crystal & system & theory & remark & initial-state Zn 1s core-level binding energy shift relative to the Zn average in the defect-free film [eV] & initial-state chemical shift of the Zn 1s XPS binding energy from the same atom's defect-free value [eV] \\
\hline
InGaZnO₄ (amorphous, quench rate = 3 K/ps) & Zn atom (bonded to 4 O; 2.69 Å from the defect) at an O vacancy (charge +2; the missing O was bonded to 1 In and 2 Ga; nearest metals Ga at 2.4 Å, Zn at 2.7 Å, Ga at 2.7 Å, In at 2.8 Å and Zn at 2.8 Å) & r2SCAN meta-GGA & not checked against measurements; a learned potential made the glass; without the cell's charged background, about 0.2 eV higher per unit of positive charge; with the core hole its sign may differ & 0.33 & 0.10 \\